Crystal & Space group & Method & Result \\
\hline
trigonal CsSrInCl$_6$ & No. 149 & PET-MAD-S 1.6 (machine-learned potential) & min. optical phonon freq. at Γ (imag. as negative) 13.67 cm-1 \\
cubic TaV$_4$W & No. 216 & PET-OMat-S (machine-learned potential) & volume 14.7 Å^3/atom \\
cubic CSe & No. 198 & rVV10 & theoretical VBM–CBM gap 1.42 eV \\
monoclinic RbKCaSnO$_4$ & No. 10 & PBEsol & total (electronic + ionic) dielectric constant 11.7 \\